{"formula": "CsTl2NbTe4", "sg": "I-42m", "xc": "PBEsol+DMFT", "largest long-lived d-shell local moment in the paramagnetic state [μB]": 0.000, "largest instantaneous d-electron local moment [μB]": 1.725}
{"formula": "La4NiAl3", "sg": "Pmm2", "xc": "PBEsol+DMFT", "largest long-lived d-shell local moment in the paramagnetic state [μB]": 0.069, "largest instantaneous d-electron local moment [μB]": 1.006, "quasiparticle mass enhancement 1/Z": 1.039}
{"formula": "Ti2NbZn", "sg": "I4/mmm", "xc": "PBEsol+DMFT", "largest long-lived d-shell local moment in the paramagnetic state [μB]": 0.197, "largest instantaneous d-electron local moment [μB]": 1.773, "quasiparticle mass enhancement 1/Z": 1.208}
{"formula": "FeSi", "sg": "R-3m", "xc": "PBEsol+DMFT", "largest long-lived d-shell local moment in the paramagnetic state [μB]": 0.114, "largest instantaneous d-electron local moment [μB]": 1.552, "quasiparticle mass enhancement 1/Z": 1.291}
{"formula": "Mn3AuN", "sg": "P-4m2", "xc": "PBEsol+DMFT", "largest long-lived d-shell local moment in the paramagnetic state [μB]": 3.153, "largest instantaneous d-electron local moment [μB]": 3.405}
{"formula": "RhSn2", "sg": "Fm-3m", "xc": "PBEsol+DMFT", "largest long-lived d-shell local moment in the paramagnetic state [μB]": 0.035, "largest instantaneous d-electron local moment [μB]": 1.107, "quasiparticle mass enhancement 1/Z": 1.029}
{"formula": "Sc2Rh6B", "sg": "Fm-3m", "xc": "PBEsol+DMFT", "largest long-lived d-shell local moment in the paramagnetic state [μB]": 0.083, "largest instantaneous d-electron local moment [μB]": 1.237, "quasiparticle mass enhancement 1/Z": 1.135}
{"formula": "PdSe2", "sg": "Pa-3", "case": "external pressure of 8 GPa", "xc": "PBEsol+DMFT", "largest long-lived d-shell local moment in the paramagnetic state [μB]": 0.057, "largest instantaneous d-electron local moment [μB]": 0.892, "quasiparticle mass enhancement 1/Z": 1.061}
{"formula": "Ti4RuCu3", "sg": "P4mm", "xc": "PBEsol+DMFT", "largest long-lived d-shell local moment in the paramagnetic state [μB]": 0.192, "largest instantaneous d-electron local moment [μB]": 1.678, "quasiparticle mass enhancement 1/Z": 1.161}
{"formula": "TiSiTe", "sg": "P4/nmm", "xc": "PBEsol+DMFT", "largest long-lived d-shell local moment in the paramagnetic state [μB]": 0.048, "largest instantaneous d-electron local moment [μB]": 1.622, "quasiparticle mass enhancement 1/Z": 1.100}
{"formula": "Hf2CoN", "sg": "Cmcm", "case": "ε_[010] = -0.8%, uniaxial", "xc": "PBEsol+DMFT", "largest long-lived d-shell local moment in the paramagnetic state [μB]": 0.294, "largest instantaneous d-electron local moment [μB]": 1.453, "quasiparticle mass enhancement 1/Z": 1.305}
{"formula": "ZrV5N6", "sg": "P-3m1", "xc": "PBEsol+DMFT", "largest long-lived d-shell local moment in the paramagnetic state [μB]": 0.508, "largest instantaneous d-electron local moment [μB]": 1.803, "quasiparticle mass enhancement 1/Z": 1.607}
{"formula": "CuGaW2O6", "sg": "R3", "case": "(0001) biaxial strain, ε = +0.8%", "xc": "PBEsol+DMFT", "largest long-lived d-shell local moment in the paramagnetic state [μB]": 0.001, "largest instantaneous d-electron local moment [μB]": 0.212, "quasiparticle mass enhancement 1/Z": 1.000}
{"formula": "CrC", "sg": "Cmcm", "case": "in the CrB lattice", "xc": "PBEsol+DMFT", "largest long-lived d-shell local moment in the paramagnetic state [μB]": 0.356, "largest instantaneous d-electron local moment [μB]": 1.903, "quasiparticle mass enhancement 1/Z": 1.350}
{"formula": "Mn2CoAl", "sg": "F-43m", "case": "(110) biaxial strain, ε = +1.5%", "xc": "PBEsol+DMFT", "largest long-lived d-shell local moment in the paramagnetic state [μB]": 3.248, "largest instantaneous d-electron local moment [μB]": 3.482}
{"formula": "VSSe", "sg": "P3m1", "xc": "PBEsol+DMFT", "largest long-lived d-shell local moment in the paramagnetic state [μB]": 0.534, "largest instantaneous d-electron local moment [μB]": 1.853, "quasiparticle mass enhancement 1/Z": 1.537}